DFT results

Task: estimate the hybrid DFT (HSE06) result for a Si atom (bonded to 4 C at 1.88 to 1.94 Å; 2.1 Å from the defect's centre; 3.1 Å into the 4H-SiC from the interface at the Si face (0001) of 4H-SiC) at interstitial H (charge +1; 4.5 Å into the 4H-SiC from the interface at the Si face (0001) of 4H-SiC) in a stack of nitrided SiO₂ layer on the basal faces of 4H-SiC (remark: one small model of the interface).
Answer: ground-state IAO charge of Si 1.06 e

Q: What does DFT (PBEsol) give for an adatom of ruthenium on the (210)-oriented surface of CsCl-type RuSi terminated by silicon atoms (lowest-energy termination, no surface reconstruction) (remark: not checked against measurements; uses lower magnetic states in which it wasn't relaxed; this ideal face wouldn't be stable in equilibrium)?
A: The E_f^eff at 300 °C (relative to stoichiometric bulk) is 1.05 eV.

Task: estimate the r2SCAN+rVV10 result for iron-doped ZrO₂, antipolar orthorhombic phase (Pbca), 6.25% of cation sites doped, 1.56% of oxygen sites vacant as compensation (unstressed, disorder represented by a single Zr₃₀Fe₂O₆₃ quasirandom cell).
Answer: mean Bader charge on Fe atoms 1.86 e, mean Bader charge on Zr atoms 2.69 e and mean Bader charge on O atoms -1.34 e

Q: What does r2SCAN+rVV10 give for initially bare amorphous HfO2, after replacing 0.8 O per nm² by 2 Br each (1.20 nm² cell) (remark: one patch of a glass that a learned potential made)?
A: The surface-modification-induced change in vacuum level relative to the electrostatic potential at the slab center is 0.52 eV.

Q: What does r2SCAN ΔSCF on r2SCAN+rVV10 geometries give for a surface O atom (bonded to 2 Zn, and to Zn of the adsorbate; 0.2 Å above the adsorbate-free surface's top heavy atom) beside the adsorbed product of the step O-ZnEt* + H2O → O-Zn(OH)* + C2H6 (earlier: ZnEt2 binds at O-H and loses Et as C2H6) on hydroxylated wurtzite ZnO(0001), with 5.6 bridging OH per nm² (coverage 0.92 per nm²) (remark: its lab check passed, but had no case like this; the slab has an unscreened polarization field; the product may have lower forms)?
A: The ΔBE_final(O 1s) vs. substrate peak is -0.09 eV.

Q: What does hybrid DFT (HSE06) give for the Cᵢ defect in beta-N₄Si₃ [P6₃/m] (charge -1, spin 1/2, about Cs symmetry, nucleus: Si with 3 N at 1.72 to 1.74 Å and 1 C at 1.85 Å, 2.52 Å from the atom with the most spin, mean of 2 alike)?
A: The site spin magnetisation (Voronoi-cell integration) is 0.030 electrons, the s contribution to the site's PAW-sphere spin magnetisation is 0.011 electrons, the integrated p spin density inside the atomic PAW sphere is 0.012 electrons and the d-orbital spin population in the atom's PAW sphere is 0.002 electrons.

Q: What does HSE06 on r2SCAN geometries give for a Zn atom (bonded to 4 O; 2.61 Å from the defect) at interstitial H (charge +1; as a hydroxyl; nearest metals Ga at 2.5 Å, Zn at 2.5 Å, Zn at 2.5 Å, Zn at 2.6 Å and Ga at 3.0 Å) in amorphous form of InGaZnO₄ (remark: such values missed their lab check; a learned potential made the glass)?
A: The nuclear quadrupole coupling constant C_Q of ⁶⁷Zn is 30.9 MHz.

Task: estimate the RPBE//rev-vdW-DF2 result for the reaction CH3CH2OH* + O* → CH3CH2O* + OH* on W(110) (remark: not checked against measurements).
Answer: reaction energy at infinite separation of the adsorbed species 0.04 eV

Task: estimate the DD-PBE0 on r2SCAN geometries result for an extra Cu atom in amorphous TiO2 (charge +2, Fermi level at mid-gap, mean over cells' lowest sites) (remark: not checked against measurements; a learned potential made the glass).
Answer: solution energy with a gas-phase Cu atom as reference -4.06 eV

Q: What does scalar-relativistic r2SCAN give for an isolated pair of neutral Cr and Au atoms (lowest electronic state found, relative to the separate atoms) (remark: not checked against measurements)?
A: The interaction energy at a separation of 0.3 Å is 10471.6 eV, the interaction energy at a separation of 0.35 Å is 6969.3 eV, the interaction energy at a separation of 0.4 Å is 4742.2 eV, the interaction energy at a separation of 0.45 Å is 3329.4 eV, the interaction energy at a separation of 0.5 Å is 2405.7 eV and the interaction energy at a separation of 0.6 Å is 1319.9 eV.

Q: What does HSE06-D3(BJ)//r2SCAN+rVV10 give for the etch step (*O)2SiF2 + FNO(g) → (*O)SiF3 + *ONO (FNO breaking the Si-O back bond) on α-quartz SiO2(0001) with 9.7 geminal silanols per nm² (1.44 nm² cell)?
A: The calculated energy gap Eg of the thin slab with its surface states prior to the reaction is 7.41 eV, the vacuum-aligned HOMO level of the starting slab is -9.11 eV, the energy of the lowest unoccupied state of the initial slab, referenced to vacuum is -1.70 eV and the calculated thin-slab band gap including surface states with the products adsorbed is 4.79 eV.

Task: estimate the r2SCAN+rVV10 result for Sc-doped wurtzite GaN with Sc on 16.7% of cation sites (film orientation (0001), -2% biaxial strain, Ga₄₀Sc₈N₄₈ simulation cell, one quasi-random structure) (remark: not checked against measurements).
Answer: piezoelectrically stiffened longitudinal sound velocity along the c axis 7.94 km/s